Computed values

DFT (PBE) gives B2 ZrRu in Pm3̄m (+1.5% (001) biaxial strain) (remark: doubtful) an average band velocity magnitude at EF of 5.665 10⁵ m/s.
DFT (PBEsol) gives RuCu2Al in P-3m1 (on the lattice of AgCu2Al) (remark: doubtful) an average band velocity magnitude at EF of 2.918 10⁵ m/s.
vdW-DF-cx gives TaMoW2 in P4/mmm (remark: doubtful) an average band velocity magnitude at EF of 7.940 10⁵ m/s.
DFT-LDA predicts that hexagonal LiPt in P6̄m2 has an average band velocity magnitude at EF of 8.938 10⁵ m/s.
DFT (PBEsol) predicts that cubic WNbMo₂ in Fm3̄m (at the lattice parameters of TaNbMo₂) has an average band velocity magnitude at EF of 7.056 10⁵ m/s, a polarization-averaged intraband plasma energy of 7.526 eV and a ⟨ρλ⟩ (orientational average) of 7.277 10⁻¹⁶ Ω m².
r2SCAN meta-GGA predicts that TiAg in P4/nmm (on the lattice of TiCd) (remark: doubtful) has an average band velocity magnitude at EF of 2.634 10⁵ m/s.
r2SCAN+rVV10 gives cubic zinc selenide in Fm3̄m an average band velocity magnitude at EF of 4.576 10⁵ m/s.
WC predicts that Ag in Fm-3m (-0.75% biaxial strain in the (001) plane) has an average band velocity magnitude at EF of 14.14 10⁵ m/s, a polarization-averaged intraband plasma energy of 9.209 eV, a Drude plasma frequency for light polarized in the basal plane of 9.207 eV, a c-axis Drude plasma frequency of 9.214 eV, a ⟨ρλ⟩ (orientational average) of 8.356 10⁻¹⁶ Ω m² and a resistivity–mean free path product in the basal plane of 8.375 10⁻¹⁶ Ω m². As measured, unstrained Ag (Fm-3m) has a plasma energy of 9.01 eV, a plasma energy of 8.81 eV and a plasma energy of 9.2 eV (Drude fit with constant interband permittivity).